Calculated properties

Crystal & Symmetry & Case & Method & Remark & Result \\
\hline
Ti at the coincidence-site interface formed by Mo(110) and wurtzite-type AlN(000-1) with N termination & - & substitutional at the Mo site under greatest compression, 0.84 nm² per solute, 6:5 supercell matching, rotation 19.5°, in-plane strain in AlN of 1.4% and -0.6% & DFT (r2SCAN) & not checked against measurements; an idealized interface, with no sites tried inside the AlN & segregation energy from a substitutional site in bulk Mo (negative if bound) -0.39 eV \\
cubic GaP & F-43m, No. 216 & Ti_Ga at the ISF on the (111) plane, q = +1, with respect to the same defect in the bulk on the polar fault's low-energy side & HSE06 on r²SCAN geometries (VASP) & not checked against measurements; uncertain by about 0.005 eV from the potential step across the fault & site energy (0.4 Å from the fault's middle towards the cation face, in hexagonal stacking) -0.071 eV; site energy (2.8 Å from the fault's middle towards the anion face, in hexagonal stacking) -0.051 eV \\